Simulation summary

| Compound | Symmetry | Case | Functional | Remark | Result |
|---|---|---|---|---|---|
| ZrVSi₂ (zirconium vanadium silicide) | Immm | on the lattice of TiVSi2 | DFT-r2SCAN | - | calculated E_gap 0.00 eV |
| LiAgTa₂O₆ (lithium silver tantalum oxide) | R3 | -0.5% biaxial strain in the (0001) plane | DFT-PBE | doubtful | directional harmonic mean hole mass ⟨1/mh*⟩⁻¹ 1.835 m_0 |
| SnSi2O6 | C2 | -2% uniaxial strain along [001] | HSE06@PBE | - | calculated E_gap 5.22 eV |
| ZrTi2NiSi4 | Pm | +1.5% shear strain between [100] and [010] | DFT-PBE | - | N(E) within ~0.2 eV of EF 0.575 states/eV per atom; strain energy per atom 0.706 meV/atom; shear stress σs 1.036 GPa |